Simulation summary

Within PET-MAD-S 1.6 (machine-learned potential), C14 Laves phase KAg2(10-10) surface (film 14.9 angstroms in thickness) is found to have a surface energy of 0.32 J/m². cubic calcium hexafluorozirconate(110) surface [Fm-3m] (film 12.0 angstroms in thickness) was studied in DFT-HSE06, where its ionization energy equals 10.32 eV. Lead on the silver site (Pb_Ag) in TiMo5IrAg [Pmm2] (site fraction 1/4) was studied in DFT (LDA), where its density of states within about 0.4 eV of the Fermi level equals 1.005 states/eV per atom. The (110) surface of Fe2CoNi [Pmmm] (4.0 Å film) was studied in DFT-PBEsol, where its surface energy equals 2.42 J/m². Within r2SCAN+SOC, Ag5InF8 [I-4] is found to have a theoretical widest gap near the Fermi level of 0.460 eV and a theoretical gap between filled and empty levels of 0.460 eV. Lanthanum on the hafnium site (La_Hf) in Hf2Cr3Si [P63/mmc] (site fraction 1/12) was studied in r2SCAN+SOC (remark: doubtful: it includes the strain energy of another functional's geometry), where its substitution energy equals 2.74 eV. Within DFT-PBEsol, tungsten on the indium site (W_In) in indium antimonide (site fraction 1/16) (remark: doubtful: the moment doesn't fit the electron count, so bands are partly filled on this k-mesh) is found to have a net spin moment of the cell of 1.25 μB and a largest spin moment on one atom of 0.669 μB. Within DFT-HSE06, a (11-20) surface slab of RbNaTlBi (approximately 11 Å thick, indexed in the ordered unit cell, with Li on the outermost Na sites) is found to have an electron affinity of 2.21 eV. Within DFT-r2SCAN, Ca3RhCu(001) surface [Pmmn] (film 12.9 angstroms in thickness) is found to have a surface energy of 0.64 J/m². ZrAg5(110) surface [P4/mmm] (film 6.2 angstroms in thickness) was studied in DFT-r2SCAN, where its surface energy equals 1.17 J/m². SrLa2Sn2(100) surface [P4/mbm] (film 13.5 angstroms in thickness) was studied in HISS (remark: doubtful: it includes the strain energy of another functional's geometry), where its surface energy equals 1.10 J/m². Within DFT-HSE06, a (100) surface slab of MgAgCu2 (~10 Å slab cut parallel to the {110} planes of the tetragonal parent structure) is found to have a work function of 3.80 eV. Within PET-OMat-S (machine-learned potential), VGeSb [P4/nmm] is found to have a volume of 17.5 Å³ per atom. Within r2SCAN+SOC, MoPt2Ag [P4/mmm] is found to have a density of states within about 0.4 eV of the Fermi level of 0.549 states/eV per atom. Within DFT-HSE06, Sb substituting for Sn (4-fold site) in Pt2AgSn4 [R-3m] (1 in 16) is found to have a density of states within about 0.4 eV of the Fermi level of 0.309 states/eV per atom. Within DFT-HSE06, a (001) surface slab of ZrTaSi (approximately 7 Å thick, indexed in the ordered unit cell, with Hf on the outermost Zr sites) is found to have a density of states within about 0.2 eV of the Fermi level of 0.439 states/eV per atom.